Computed values

| formula | symmetry | system | theory | remark | result |
|---|---|---|---|---|---|
| Cs$_{2}$HgClBr$_{3}$ | Immm | -0.5% biaxial strain parallel to (100) | GGA-PBEsol | without LO-TO splitting | top optical phonon 182 cm⁻¹ |
| Ni$_{4}$NbV$_{3}$ | I4/mmm | - | r²SCAN | - | energy of formation -0.1 eV per atom |
| ScCo4Au | F-43m | - | GGA-PBEsol | - | bulk modulus 186 GPa |
| Ba$_{2}$SrSO$_{6}$ | Fm-3m | - | optB88-vdW | - | hole mass (harmonic mean over directions) 1.991 m_e; shear modulus (Hill average) 66.97 GPa; Young's modulus (Hill average) 169.3 GPa; elastic constant C11 228.5 GPa; elastic constant C12 65.22 GPa |
| CaRhNiSi2 | I-4m2 | +1.2% uniaxial strain along [110] | GGA-PBEsol | - | density of states within about 0.2 eV of the Fermi level 0.572 states/eV per atom; energy relative to the unstrained cell 0.976 meV/atom; uniaxial stress, positive in tension 1.627 GPa |
| Ta$_{2}$VFe$_{3}$ | R-3m | - | r2SCAN+SOC | doubtful | density of states within about 0.4 eV of the Fermi level 0.830 states/eV per atom; largest spin moment on one atom 2.262 μB; largest orbital moment on one atom, in size 0.064 μB |
| PtNiCu$_{2}$ | Pmm2 | - | AM05 | - | net moment 0.1 μB per atom |
| GaAlAs2 | P2/m | - | GGA-PBEsol | - | shear modulus (Hill average) 35.98 GPa; Young's modulus (Hill average) 91.06 GPa; Poisson's ratio (Hill average) 0.266; Vickers hardness (empirical estimate) 5.432 GPa; longitudinal speed of sound in a polycrystal 5.076 km/s; transverse speed of sound in a polycrystal 2.868 km/s |